First-principles data

Calculations on CaRu2P2 [No. 139] with GGA-PBEsol yield a calculated band gap of 0.0 eV.
With r²SCAN, we obtain for Rb2NaAgTiSe4 [No. 21] (4 GPa) a calculated band gap of 1.5 eV.
With r²SCAN0, we obtain for BaSrTeBr2 [No. 10] a calculated band gap of 4.3 eV.
With OFR2, we obtain for InAg2Sb [No. 47] (remark: doubtful: it relaxed to a cell whose proportions differ from the given one's by over 8%) a calculated band gap of 0.0 eV.
Experiment gives MoO3 (Pnma) a band gap of 2.9 eV (crystalline). Calculations on orthorhombic molybdenum trioxide with HSE yield a calculated band gap of 3.3 eV.
Calculations on CdPb3S3Se [No. 160] with SCAN0 yield a calculated band gap of 1.7 eV.
Calculations on Ag2CdGeTe4 [No. 121] with GGA-PBEsol yield a calculated band gap of 0.0 eV.
Calculations on Sb2Se2Te [R3m] (+1.2% uniaxial strain along [1-100]) with LC-ωPBE yield a calculated band gap of 4.4 eV.
With HSE, we obtain for BaHfSe3 [No. 167] (in the BaHfS3 lattice) a calculated band gap of 1.2 eV.
With r²SCAN+rVV10, we obtain for Pt4AuCuSn2 [No. 38] (in the Ni4AuCuSn2 lattice) a calculated band gap of 0.0 eV.
Calculations on CoCu2Sn2 [No. 187] with r²SCAN yield a calculated band gap of 0.0 eV.
Calculations on KP3 [I4/mcm] with r²SCAN yield a calculated band gap of 1.4 eV.
Calculations on MgCdSTe [No. 156] with r²SCAN+SOC yield a calculated band gap of 0.9 eV.
With GGA-PBEsol, we obtain for Ba2ZrGeO6 [No. 225] a calculated band gap of 3.9 eV.
With HSE, we obtain for SrZrPd2 [No. 123] a calculated band gap of 0.0 eV.
Calculations on Cd4MgS4Se [No. 160] (biaxially strained by +0.8% in the (11-20) plane) with DSH yield a calculated band gap of 2.3 eV.
With HISS, we obtain for Hf5Mg [No. 123] a calculated band gap of 0.0 eV.
Experiment gives HfSe2 (P-3m1) a band gap of 1.13 eV (n-type). With sX-LDA, we obtain for 1T-hafnium diselenide a calculated band gap of 0.8 eV.
With r²SCAN, we obtain for V4AuC2S [No. 187] a calculated band gap of 0.0 eV.
Calculations on Ca2SnS3 [P-3m1] with DFT-LDA yield a calculated band gap of 1.4 eV.
With HSE, we obtain for Zn4Cu2Ga [No. 139] a calculated band gap of 0.0 eV.
Calculations on Zr6WPt [No. 139] (in the Nb6WPt lattice) with optB88-vdW yield a calculated band gap of 0.0 eV.
Calculations on AgCo2Al3 [P4/mmm] with r²SCAN yield a calculated band gap of 0.0 eV.
With r²SCAN, we obtain for BaLiP [P63/mmc] a calculated band gap of 1.4 eV.